compound; symmetry; system; lab value; theory; result
BaSrTe2; R-3m; -1.5% uniaxial strain along [11-20]; -; RS-DDH; theoretical band gap 2.65 eV
RbMgH2F; P4/mmm; +2.25% uniaxial strain along [110]; -; HSE; theoretical band gap 3.72 eV
PbSiP2; I-42d; on the lattice of CdSiP2; -; r²SCAN; lowest optical phonon at the zone centre (negative if imaginary) -88.98 cm⁻¹
SrCaCdAsSb; Cmc2_1; +2% uniaxial strain along [100], other dimensions held; -; MS0; theoretical smallest direct gap 0.825 eV
SiGe4C; P3m1; -; -; SCAN; formation energy 0.43 eV/atom
ZnCdBr4; P222_1; -; -; DD-RSH-CAM; theoretical band gap 5.60 eV
ScAlTe3; P2_1/m; -; -; HSE; electron effective mass 0.39 m_e
GdCuO2; P63/mmc; -; -; DD-r²SCANH; theoretical band gap 4.19 eV
Ag3UO4; I4/mmm; -; -; HSE; largest spin moment on one atom 0.821 μB
SnPbGe2CSi3; Pm; -; -; HSE; volume 21.8 Å³/atom
AuGaTe2; P1; -; -; HSE06+D3(BJ); volume 26.9 Å³/atom
Al2AsSb; P-4m2; +1.2% biaxial strain in the (001) plane; -; SCAN+rVV10; volume 26.2 Å³/atom
Ca4AsPO; I4mm; -; -; AM05; hole mass (harmonic mean over directions) 0.376 m_e
rock-salt BaO; Fm-3m; at 4 GPa; BaO (NaCl structure, Fm-3m) at ambient pressure: band gap 3.98 eV (2 K, direct, at X); TPSS; theoretical band gap 1.91 eV
Mg2Cd3ZnO6; C2; -; -; PBEsol0; bulk modulus 99 GPa
Al2PSb; P3m1; +3% uniaxial strain along [11-20]; -; GGA-PBEsol; "energy relative to the unstrained cell 6.050 meV/atom; uniaxial stress, positive in tension 2.577 GPa"